Computed values

When interstitial Li in wurtzite ZnO in P63mc (charge +1, C3v symmetry) is calculated with HSE06 at r2SCAN's lattice, the mean separation of the defect's lithium atom from 3 neighbouring oxygen atoms is 1.912 angstrom.